DFT results

We ran HSE06 on a neutral Nb vacancy (14-fold site) in Nb8Pd in I4/mmm (27-atom cell, Pd-rich) (remark: doubtful: it includes the strain energy of another functional's geometry) and found that its E_f is 3.20 eV.
When a neutral S vacancy (V_S) in 2H-chromium disulfide (24-atom supercell, Cr-rich conditions) is calculated with rVV10 (remark: doubtful), the E_f is 1.21 eV.
When a neutral H interstitial in NbWIr6 in P-6m2 (24-atom cell, from the pure elements) is calculated with r2SCAN, the E_f is 0.88 eV.
When a neutral S-on-As antisite (S_As) in triclinic Mo2AsS2 in #2 (30-atom supercell, referenced to the pure elements) is calculated with PBEsol, the E_f is -0.55 eV.
When a neutral Y-on-Al antisite (Y_Al) in orthorhombic Al2Cu3Y in #63 (24-atom supercell, referenced to the pure elements) is calculated with PBEsol, the E_f is 2.04 eV.
When a neutral Zn-on-Pt antisite (Zn_Pt) in cubic ZnNiPtHf in #216 (32-atom supercell, referenced to the pure elements) is calculated with BEEF-vdW (remark: doubtful: it includes the strain energy of another functional's geometry), the E_f is 1.49 eV.
We ran PET-OMat-S (machine-learned potential) on a neutral Li interstitial in half-Heusler NbIrGe in F-43m (24-atom cell, from the pure elements) and found that its E_f is -0.41 eV.
When a neutral Ti vacancy (V_Ti) (next to 3 C and 2 N) in monoclinic Ti8C3N4 in #12 (30-atom supercell, referenced to the pure elements) is calculated with PBEsol, the E_f is 5.73 eV.
When a neutral Pb interstitial (Pb_i) in trigonal PbSrTeO6 in #149 (27-atom supercell, referenced to the pure elements) is calculated with SevenNet-0 (machine-learned potential), the E_f is 0.29 eV.
When a neutral O interstitial in Ag2CuAlSe4 in I-4 (32-atom cell, from the pure elements) is calculated with r2SCAN, the E_f is -1.07 eV.
We ran LDA on a neutral Na-on-Ag antisite (Na_Ag) in orthorhombic Ag2Na4PSb in #38 (32-atom supercell, referenced to the pure elements) (remark: doubtful: it includes the strain energy of another functional's geometry) and found that its E_f is 0.01 eV.
We ran r2SCAN+D3(BJ) on a neutral Na vacancy (V_Na) (5-fold site) in monoclinic In2Na2SiS6 in #9 (44-atom supercell, referenced to the pure elements) (remark: doubtful: it includes the strain energy of another functional's geometry) and found that its E_f is 4.20 eV.
We ran LAK on a neutral Al vacancy (V_Al) in hexagonal Al2ScP3 in #187 (24-atom supercell, referenced to the pure elements) (remark: doubtful: it includes the strain energy of another functional's geometry) and found that its E_f is 3.49 eV.
When a neutral S-on-Se antisite (S_Se) in rhombohedral Ga2In2S3Se3 in #146 (40-atom supercell, referenced to the pure elements) is calculated with PBEsol, the E_f is -0.25 eV.
When a neutral Pt interstitial in Ba2IrPt3Ge4 in P-4m2 (30-atom cell, from the pure elements) is calculated with PBEsol, the E_f is 1.45 eV.
We ran MS-PBEl on a neutral O interstitial (O_i) in orthorhombic Zr4CO in #30 (24-atom supercell, referenced to the pure elements) (remark: doubtful: it includes the strain energy of another functional's geometry) and found that its E_f is -4.99 eV.
When a neutral Sn vacancy (V_Sn) in monoclinic Sn2Cd2PSb3 in #5 (32-atom supercell, referenced to the pure elements) is calculated with MACE-MPA-0 (machine-learned potential), the E_f is 0.87 eV.
We ran PBEsol on a neutral Zr vacancy (V_Zr) (4-fold site) in monoclinic TiZr2N2 in #12 (30-atom supercell, referenced to the pure elements) and found that its E_f is 4.13 eV.
We ran N12 on a neutral Li interstitial in In2GaAl2As5 in Imm2 (30-atom cell, from the pure elements) (remark: doubtful: it includes the strain energy of another functional's geometry) and found that its E_f is 0.37 eV.
When a neutral S vacancy (site 2 of 2) in Cd2SSe in Pmm2 (24-atom cell, from the pure elements) is calculated with r2SCAN (remark: doubtful: it includes the strain energy of another functional's geometry), the E_f is 3.08 eV.
We ran HSE06 on a neutral Al-on-Nb antisite (Al_Nb) (site 4 of 5) in orthorhombic Al3Nb12Ti in #47 (32-atom supercell, referenced to the pure elements) (remark: doubtful: it includes the strain energy of another functional's geometry) and found that its E_f is -0.26 eV.
When a neutral N interstitial (N_i) in monoclinic Mn6N in #12 (28-atom supercell, Mn-rich conditions) is calculated with SOGGA (remark: doubtful: it includes the strain energy of another functional's geometry), the E_f is 0.47 eV.
We ran r2SCAN on a neutral Na vacancy (V_Na) in monoclinic AuNaS2O8 in #14 (48-atom supercell, referenced to the pure elements) and found that its E_f is 6.26 eV.
When a neutral F interstitial in SrSiO3 in Pm-3m (40-atom cell, from the pure elements) is calculated with SevenNet-0+D3(BJ) (machine-learned potential), the E_f is 2.08 eV.
When a neutral Ga-on-In antisite (Ga_In) in monoclinic Ga3In2As3Sb2 in #8 (30-atom supercell, referenced to the pure elements) is calculated with LAK (remark: doubtful: it includes the strain energy of another functional's geometry), the E_f is -0.27 eV.
We ran MS-PBEl on neutral C in an interstitial position (C_i) in tetragonal AlPd3 in #140 (32-atom supercell, Al-rich conditions) (remark: doubtful: it includes the strain energy of another functional's geometry) and found that its E_f is 0.87 eV.
We ran LDA on a neutral Sn vacancy in Sr4Sn2Bi5 in P-1 (33-atom cell, from the pure elements) (remark: doubtful: it includes the strain energy of another functional's geometry) and found that its E_f is 0.93 eV.
When a neutral Ag interstitial (Ag_i) in tetragonal Zn3AgAu12 in #123 (32-atom supercell, referenced to the pure elements) is calculated with PBEsol, the E_f is 2.60 eV.
We ran PET-MAD-S 1.6 (machine-learned potential) on a neutral Sn-on-Sb antisite (site 1 of 2) in AuSn5Sb4 in I4/mmm (30-atom cell, from the pure elements) and found that its E_f is 0.24 eV.
When a neutral Ga vacancy (V_Ga) in trigonal GaRaAs in #156 (27-atom supercell, referenced to the pure elements) is calculated with PBEsol (remark: doubtful), the E_f is 0.21 eV.
When a neutral Si vacancy (V_Si) (next to 2 Ge, 4 Mo, 4 Ru and 4 Si) in monoclinic Ru3Mo2Si3Ge2 in #10 (30-atom supercell, referenced to the pure elements) is calculated with PET-OMat-S (machine-learned potential), the E_f is 1.87 eV.
When a neutral Ga-on-Al antisite (site 1 of 2) in Ga6Al2AsSb7 in P3m1 (48-atom cell, from the pure elements) is calculated with r2SCAN, the E_f is 0.08 eV.